Computed values

## Cu₇Be (space group P4/mmm, No. 123), slab: large
RPBE results
E_ads of CO (RPBE): -0.57 eV
H adsorption energy minus CO adsorption energy (RPBE): 0.61 eV

## HfVGe (space group I4/mmm), (001) surface
RPBE results
E_ads of CO (RPBE): -1.449 eV

## Sn₄Se₄Br(100) surface (space group I4/m, No. 87)
RPBE results
remark: relaxed again to a volume 12% larger than its try's
E_ads of CO (RPBE): -0.03 eV
E_ads of COOH (RPBE): 0.17 eV
E_ads(CO) − E_ads(COOH) (RPBE): -0.20 eV

## In3GaTe4 (space group I-42m), (110) surface
RPBE results
remark: relaxed again to a volume 13% larger than its try's
E_ads of CO (RPBE): -0.02 eV
E_ads of COOH (RPBE): 0.63 eV
E_ads(CO) − E_ads(COOH) (RPBE): -0.66 eV